Simulation summary

With r²SCAN+D3(BJ)-ATM, we obtain for substitutional Ir on the Nb site (Ir_Nb) in orthorhombic perovskite potassium niobium oxide (site fraction 1/6) (remark: doubtful: it includes the strain energy of another functional's geometry) a substitution energy of 8.19 eV.